Computed values

At the PBEsol level, AgGa2SbTe2 in I-4m2, tetragonal shows a C44 of 25.86 GPa, a Voigt-Reuss-Hill Poisson ratio ν_VRH of 0.322, a longitudinal wave speed c_L in a polycrystal of 3.595 km/s, a transverse elastic wave velocity in the polycrystal of 1.841 km/s and a θ_D from elastic constants of 198.6 K. According to SevenNet-l3i5 (machine-learned potential), GaSiSb in P-3m1, trigonal has a C44 of 18.10 GPa, a Voigt-Reuss-Hill Poisson ratio ν_VRH of 0.325, a Vickers hardness H_V from an empirical formula of 3.046 GPa, a longitudinal wave speed c_L in a polycrystal of 4.063 km/s, a transverse elastic wave velocity in the polycrystal of 2.071 km/s and a θ_D from elastic constants of 233.7 K. At the PET-OMat-S (machine-learned potential) level, CaYCo2Ge2 in P-3m1 (remark: doubtful: it relaxed to a cell whose proportions differ from the given one's by over 8%) shows a C44 of 34.91 GPa, a Voigt-Reuss-Hill Poisson ratio ν_VRH of 0.332, a longitudinal wave speed c_L in a polycrystal of 4.662 km/s, a transverse elastic wave velocity in the polycrystal of 2.339 km/s and a θ_D from elastic constants of 291.1 K. According to Stillinger-Weber (force field), Cd6S5Te in P3m1, trigonal has a C44 of 33.17 GPa, a Voigt-Reuss-Hill Poisson ratio ν_VRH of 0.247, a longitudinal wave speed c_L in a polycrystal of 4.582 km/s, a transverse elastic wave velocity in the polycrystal of 2.656 km/s and a θ_D from elastic constants of 295.5 K. At the PET-OMat-S (machine-learned potential) level, SrPbSe2 in P4/mmm shows a C44 of 16.30 GPa, a Voigt-Reuss-Hill Poisson ratio ν_VRH of 0.251, a longitudinal wave speed c_L in a polycrystal of 3.509 km/s, a transverse elastic wave velocity in the polycrystal of 2.023 km/s and a θ_D from elastic constants of 213.7 K. According to PET-MAD-S 1.6+D3(BJ) (machine-learned potential), Ag2ZrCl6 in R-3 has a C44 of 7.13 GPa, a Voigt-Reuss-Hill Poisson ratio ν_VRH of 0.348, a longitudinal wave speed c_L in a polycrystal of 2.805 km/s, a transverse elastic wave velocity in the polycrystal of 1.353 km/s and a θ_D from elastic constants of 156.0 K. At the PET-OMat-S (machine-learned potential) level, W4CuAl5 in P4/mmm, tetragonal shows a C44 of 60.27 GPa and a Voigt-Reuss-Hill Poisson ratio ν_VRH of 0.374. According to PET-MAD-S 1.6+D3(BJ) (machine-learned potential), Sn3GeSi6 in R3m, rhombohedral has a C44 of 32.93 GPa, a Voigt-Reuss-Hill Poisson ratio ν_VRH of 0.262, a Vickers hardness H_V from an empirical formula of 5.507 GPa, a longitudinal wave speed c_L in a polycrystal of 5.259 km/s, a transverse elastic wave velocity in the polycrystal of 2.987 km/s and a θ_D from elastic constants of 341.5 K. At the MACE-MPA-0 (machine-learned potential) level, Ga3BN2P2 in P-4m2, tetragonal shows a C44 of 66.69 GPa, a Voigt-Reuss-Hill Poisson ratio ν_VRH of 0.265, a Vickers hardness H_V from an empirical formula of 7.813 GPa, a longitudinal wave speed c_L in a polycrystal of 5.899 km/s, a transverse elastic wave velocity in the polycrystal of 3.335 km/s and a θ_D from elastic constants of 460.1 K. According to PET-OMAD-S (machine-learned potential), HfZrAg2Cu2Al2 in P-4m2 has a C44 of 43.39 GPa, a Voigt-Reuss-Hill Poisson ratio ν_VRH of 0.397, a longitudinal wave speed c_L in a polycrystal of 4.330 km/s, a transverse elastic wave velocity in the polycrystal of 1.787 km/s and a θ_D from elastic constants of 238.4 K. According to PET-OMAD-S (machine-learned potential), BeSiP2 in I-42d has a C44 of 78.41 GPa, a Voigt-Reuss-Hill Poisson ratio ν_VRH of 0.227, a longitudinal wave speed c_L in a polycrystal of 8.421 km/s, a transverse elastic wave velocity in the polycrystal of 5.006 km/s and a θ_D from elastic constants of 648.3 K. According to PET-OMat-S (machine-learned potential), Mg2SbN in R-3m has a C44 of 27.99 GPa, a Voigt-Reuss-Hill Poisson ratio ν_VRH of 0.231, a longitudinal wave speed c_L in a polycrystal of 5.255 km/s, a transverse elastic wave velocity in the polycrystal of 3.109 km/s and a θ_D from elastic constants of 397.7 K. According to PET-OMAD-S (machine-learned potential), GaAlTe3 in R3c has a C44 of 8.29 GPa, a Voigt-Reuss-Hill Poisson ratio ν_VRH of 0.381, a longitudinal wave speed c_L in a polycrystal of 3.569 km/s, a transverse elastic wave velocity in the polycrystal of 1.566 km/s and a θ_D from elastic constants of 175.8 K. At the PET-MAD-S 1.6 (machine-learned potential) level, In2B2PSb3 in P3m1 shows a C44 of 26.33 GPa, a Voigt-Reuss-Hill Poisson ratio ν_VRH of 0.284, a Vickers hardness H_V from an empirical formula of 4.888 GPa, a longitudinal wave speed c_L in a polycrystal of 4.327 km/s, a transverse elastic wave velocity in the polycrystal of 2.375 km/s and a θ_D from elastic constants of 275.5 K. According to MACE-MPA-0 (machine-learned potential), MgGa2HfO6 in R3 has a C44 of 61.82 GPa, a Voigt-Reuss-Hill Poisson ratio ν_VRH of 0.307, a longitudinal wave speed c_L in a polycrystal of 6.132 km/s, a transverse elastic wave velocity in the polycrystal of 3.237 km/s and a θ_D from elastic constants of 486.9 K. According to MACE-MPA-0 (machine-learned potential), CoAl5 in P4/mmm, tetragonal has a C44 of 31.44 GPa, a Voigt-Reuss-Hill Poisson ratio ν_VRH of 0.330, a longitudinal wave speed c_L in a polycrystal of 6.397 km/s, a transverse elastic wave velocity in the polycrystal of 3.223 km/s and a θ_D from elastic constants of 438.7 K. According to LDA, In2WO6 in P-31m, trigonal has a C44 of 126.4 GPa, a highest Γ-point phonon frequency of the simulation cell of 836.8 cm-1, a Voigt-Reuss-Hill Poisson ratio ν_VRH of 0.299, a longitudinal wave speed c_L in a polycrystal of 6.592 km/s, a transverse elastic wave velocity in the polycrystal of 3.527 km/s and a θ_D from elastic constants of 518.0 K. At the SevenNet-0 (machine-learned potential) level, HfIr5Al4 in P4/mmm, tetragonal shows a C44 of 46.28 GPa, a Voigt-Reuss-Hill Poisson ratio ν_VRH of 0.438, a longitudinal wave speed c_L in a polycrystal of 4.267 km/s, a transverse elastic wave velocity in the polycrystal of 1.418 km/s and a θ_D from elastic constants of 197.5 K. According to PET-OMAD-S+D3(BJ) (machine-learned potential), GaAsS4 in I-4, tetragonal (remark: doubtful: it relaxed to a cell whose proportions differ from the given one's by over 8%) has a C44 of 33.79 GPa, a Voigt-Reuss-Hill Poisson ratio ν_VRH of 0.224, a longitudinal wave speed c_L in a polycrystal of 4.042 km/s, a transverse elastic wave velocity in the polycrystal of 2.410 km/s and a θ_D from elastic constants of 287.4 K. At the PET-OMat-S (machine-learned potential) level, B2CTe in I-42d shows a C44 of 148.9 GPa, a Voigt-Reuss-Hill Poisson ratio ν_VRH of 0.191, a longitudinal wave speed c_L in a polycrystal of 7.591 km/s, a transverse elastic wave velocity in the polycrystal of 4.690 km/s and a θ_D from elastic constants of 680.6 K. At the PET-OMat-S (machine-learned potential) level, TiTa3Zr2N6 in R32, rhombohedral shows a C44 of 119.9 GPa, a Voigt-Reuss-Hill Poisson ratio ν_VRH of 0.279, a longitudinal wave speed c_L in a polycrystal of 6.742 km/s, a transverse elastic wave velocity in the polycrystal of 3.734 km/s and a θ_D from elastic constants of 557.2 K. At the HSE06 level, IrCuAl2 in Fm-3m, cubic shows a C44 of 111.5 GPa and a Voigt-Reuss-Hill Poisson ratio ν_VRH of 0.358. At the MACE-MPA-0 (machine-learned potential) level, Hf5Mg in P4/mmm, tetragonal shows a C44 of 58.90 GPa, a Voigt-Reuss-Hill Poisson ratio ν_VRH of 0.313, a longitudinal wave speed c_L in a polycrystal of 3.497 km/s, a transverse elastic wave velocity in the polycrystal of 1.825 km/s and a θ_D from elastic constants of 215.5 K. At the LDA level, MgHfPtZn in F-43m shows a C44 of 83.85 GPa, a Voigt-Reuss-Hill Poisson ratio ν_VRH of 0.341, a longitudinal wave speed c_L in a polycrystal of 4.257 km/s, a transverse elastic wave velocity in the polycrystal of 2.089 km/s and a θ_D from elastic constants of 276.2 K. According to PET-OMat-S (machine-learned potential), Ca2Ni3P4 in P-4m2 has a C44 of 79.71 GPa, a Voigt-Reuss-Hill Poisson ratio ν_VRH of 0.239, a longitudinal wave speed c_L in a polycrystal of 6.562 km/s, a transverse elastic wave velocity in the polycrystal of 3.843 km/s and a θ_D from elastic constants of 508.7 K. According to PET-OMat-S (machine-learned potential), KTlS in P3m1 has a C44 of 5.33 GPa, a Voigt-Reuss-Hill Poisson ratio ν_VRH of 0.279, a longitudinal wave speed c_L in a polycrystal of 2.106 km/s, a transverse elastic wave velocity in the polycrystal of 1.166 km/s and a θ_D from elastic constants of 119.5 K. At the HISS level, AuNi3 in Pm-3m shows a C44 of 155.7 GPa, a maximum site-projected spin moment of 0.894 Bohr magnetons, a Voigt-Reuss-Hill Poisson ratio ν_VRH of 0.138, a longitudinal wave speed c_L in a polycrystal of 5.397 km/s, a transverse elastic wave velocity in the polycrystal of 3.499 km/s and a θ_D from elastic constants of 491.4 K. According to SevenNet-l3i5+D3(BJ) (machine-learned potential), Ba2LuO3F in P4/nmm, tetragonal has a C44 of 30.54 GPa, a Voigt-Reuss-Hill Poisson ratio ν_VRH of 0.295, a longitudinal wave speed c_L in a polycrystal of 4.423 km/s, a transverse elastic wave velocity in the polycrystal of 2.384 km/s and a θ_D from elastic constants of 301.7 K. According to CAM-B3LYP, MgCdZn2S4 in I-42m, tetragonal has a C44 of 39.73 GPa, a highest Γ-point phonon frequency of the simulation cell of 367.8 cm-1, a Voigt-Reuss-Hill Poisson ratio ν_VRH of 0.315, a longitudinal wave speed c_L in a polycrystal of 5.363 km/s, a transverse elastic wave velocity in the polycrystal of 2.788 km/s and a θ_D from elastic constants of 331.6 K. At the PET-OMat-S (machine-learned potential) level, CsRb3Te2 in P-4m2, tetragonal shows a C44 of 4.40 GPa, a Voigt-Reuss-Hill Poisson ratio ν_VRH of 0.307, a longitudinal wave speed c_L in a polycrystal of 2.305 km/s, a transverse elastic wave velocity in the polycrystal of 1.216 km/s and a θ_D from elastic constants of 106.3 K. According to SevenNet-0 (machine-learned potential), Nb4CuIn in I422, tetragonal has a C44 of 41.86 GPa, a Voigt-Reuss-Hill Poisson ratio ν_VRH of 0.411, a longitudinal wave speed c_L in a polycrystal of 4.963 km/s, a transverse elastic wave velocity in the polycrystal of 1.924 km/s and a θ_D from elastic constants of 249.1 K. At the MACE-MPA-0 (machine-learned potential) level, NaScBi2O6 in R3 shows a C44 of 43.43 GPa, a Voigt-Reuss-Hill Poisson ratio ν_VRH of 0.303, a longitudinal wave speed c_L in a polycrystal of 4.784 km/s, a transverse elastic wave velocity in the polycrystal of 2.543 km/s and a θ_D from elastic constants of 346.7 K.